hydroxylated α-cristobalite SiO2(101) (single silanols, 4.9 OH/nm²), band of the symmetric C-H stretch of CH3 bonded to C (mixed with the symmetric C-H stretch of CH2 bonded to C and N; 2 modes per cell) at the reacting site after the step O-SiMe3* + SiH2(NEt2)2 → O-SiH2(NEt2)* + SiMe3(NEt2) (earlier: SiMe3(NMe2) binds at O-H and loses NMe2 as HNMe2), cell area 1.6 nm² by PBEsol (remark: not checked against measurements; the product may have lower forms) → infrared intensity (per cell, field normal to the surface) 7.7 km/mol